r²SCAN gives the (0001) surface of CrRh2 [P63/mmc] (12.7 Å film) a work function of 4.51 eV.